DFT results

crystal  functional  remark  result
amorphous Ge50S35Te15  r2SCAN with HSE06's shift  a learned potential made the glass; this method failed a lab check: Tauc gap, between like materials  computed Tauc gap energy ET 0.832 eV
amorphous Si86B14 oxynitride with 85% N  DFT (r2SCAN)  a learned potential made the glass  static relative permittivity εr 7.91
melt-quenched amorphous zirconium lanthanum silicon oxide (Zr0.48La0.29Si0.23O1.855)  DFT (r2SCAN)  a learned potential made the glass  static relative permittivity εr 17.6
amorphous Si95N5 at 2.297 g/cm³  DFT (r2SCAN)  a learned potential made the glass  static relative permittivity εr 17.2
melt-quenched amorphous silicon lanthanum aluminum calcium oxide (Si0.56La0.25Al0.11Ca0.08O1.74)  DFT (r2SCAN)  a learned potential made the glass  static relative permittivity εr 9.78
melt-quenched amorphous indium magnesium silicon oxide (In0.7Mg0.17Si0.13O1.48)  r2SCAN with HSE06's shift  a learned potential made the glass  refractive index at 633 nm 1.989
amorphous As31Si13Se56  r2SCAN+rVV10  a learned potential made the glass  mass density (ρ) 3.955 g/cm^3; Young modulus 13.1 GPa; CN_avg 2.57; average bond distance 2.380 Å; energy of formation from the elements -0.175 eV/atom
melt-quenched amorphous Se-Ge-As (23 at.% Ge and 19 at.% As, balance Se)  r2SCAN with HSE06's shift  a learned potential made the glass; this method failed a lab check: Tauc gap, between like materials  computed Tauc gap energy ET 1.46 eV
a-Co-Nb-Ta (14 at.% Nb and 9 at.% Ta, balance Co)  DFT (r2SCAN)  a learned potential made the glass  mass density (ρ) 9.976 g/cm^3; CN_avg 12.5; average bond distance 2.611 Å; energy of formation from the elements 0.0646 eV/atom
melt-quenched amorphous C:H (9 at.% H, mass density 2.375 g cm⁻³)  r2SCAN+rVV10  a learned potential made the glass  Young modulus 309 GPa; CN_avg 3.23; average bond distance 1.462 Å; energy of formation from the elements 0.539 eV/atom; pressure (p) 3.7 GPa
amorphous Sb53Se34Te13  r2SCAN with HSE06's shift  a learned potential made the glass  refractive index at 1550 nm 4.530
melt-quenched amorphous (Al0.76Y0.24)2O3  r2SCAN+rVV10  a learned potential made the glass  mass density (ρ) 3.789 g/cm^3; Young modulus 138 GPa; mean cation coordination number 5.03; average bond distance 1.966 Å; energy of formation from the elements -3.38 eV/atom
amorphous Zn61Ga32Ge7 oxide  r2SCAN with HSE06's shift  a learned potential made the glass  refractive index at 633 nm 1.936
melt-quenched amorphous hafnium niobium silicon oxide (Hf0.66Nb0.2Si0.14O2.1)  r2SCAN+rVV10  a learned potential made the glass  mass density (ρ) 7.384 g/cm^3; Young modulus 122 GPa; mean cation coordination number 5.95; average bond distance 2.037 Å; energy of formation from the elements -3.42 eV/atom
amorphous La61Ta33Al6 oxide  DFT (r2SCAN)  a learned potential made the glass  static relative permittivity εr 23.0
a-Zr-W-Al (28 at.% W and 18 at.% Al, balance Zr)  DFT (r2SCAN)  a learned potential made the glass  mass density (ρ) 8.830 g/cm^3; CN_avg 12.3; average bond distance 3.047 Å; energy of formation from the elements 0.0506 eV/atom